Computed values

According to LDA, Hf₃S₃Te₂Se [C2/m, No. 12] (remark: doubtful: it includes the strain energy of another functional's geometry) has an enthalpy of mixing ΔH_mix from the P3̄m1 end members HfSSe and HfSTe of 5.844 meV/atom.
At the PET-OMat-S (machine-learned potential) level, the neutral V_C defect (next to 4 Nb and 2 Ti) in NbTiC₂ [P4/mmm, No. 123] (32-atom cell, from the pure elements) shows an energy of formation of 0.35 eV.
According to PBE, a film with its surfaces parallel to the (100) planes of MnP (manganese phosphide) (about 8 Å thick, with B for the outermost P) has a total magnetic moment per atom of 0.85 μ_B/atom.
At the LDA level, a neutral Mo-on-Ge antisite in MoGeSi [I4mm] (27-atom cell, from the pure elements) shows an energy of formation of 3.00 eV.
According to EAM (force field), a (001) slab of PtCoFe₂ [Cmcm, No. 63] (8.1 Å film) has a surface energy γ of 2.28 J/m^2.
At the revPBE+D3(BJ) level, a (112̄0) slab of ilmenite-type magnesium metastannate [R3̄, No. 148] (10.7 Å film) shows an EA of 5.13 eV.
At the PBE level, the neutral V_As defect (site 1 of 2) in Mg₆As₂BiSb [C2, No. 5] (30-atom cell) (remark: doubtful: the moment doesn't fit the electron count, so bands are partly filled on this k-mesh) shows a total magnetic moment per cell of 0.778 μB and a largest local magnetic moment (spin contribution) of 0.042 μB.
At the PBEsol level, a (112̄0) slab of PtSeTe [P3m1, No. 156] (7.8 Å film) shows an electronic density of states near the Fermi level (within about 0.2 eV) of 0.702 states/eV per atom.
According to PBEsol, a (112̄0) slab of InAuTe₂ [P3m1, No. 156] (6.8 Å film) has an ionization energy of 5.08 eV.
At the PBE+D3(BJ) level, BiAsF₁₀ [P4/m, No. 83] (remark: doubtful) shows an atomic volume of 15.5 Å³ per atom.
According to PBE, the neutral V_Al defect in ScAlO₃ (scandium aluminate) [C2/m, No. 12] (30-atom cell) has a computed largest gap near E_F of 3.510 eV and a computed electronic gap between occupied and empty levels of 0.000 eV.
At the PBE level, a neutral Si vacancy (site 1 of 4) in GeSi4C [Imm2] (30-atom cell) shows an electronic density of states near the Fermi level (within about 0.4 eV) of 0.062 states/eV per atom.
At the PBEsol level, a (112̄0) slab of ordered Ga₀.₂Al₀.₈As₀.₈Sb₀.₂ [R3m, No. 160] (4.1 Å film) shows a computed lowest direct band-gap energy E_dir of 1.775 eV.
According to r2SCAN, InAl₂Sc₃N₆ [Cm, No. 8] has a density ρ of 5.022 g/cm3, an average distance from each atom to its closest neighbor of 2.140 Å, a cell parameter a of 16.18 Å, a lattice parameter b of 3.109 Å, a length of lattice vector c of 5.395 Å and a cell angle beta (conventional cell) of 109.1 deg.
At the MACE-MPA-0 (machine-learned potential) level, the (010) surface of Si2As2O [Cmc21] (6.3 Å film) shows a surface energy γ of 0.23 J/m^2.
At the PBE level, a (001) slab of manganosite (manganese(II) oxide) (6.7 Å film) (remark: not the ground state) shows an average distance from each atom to its closest neighbor of 2.223 Å, a height difference between the highest and lowest nuclei in the film of 4.478 Å and a shortest nearest-neighbor distance of 2.223 Å.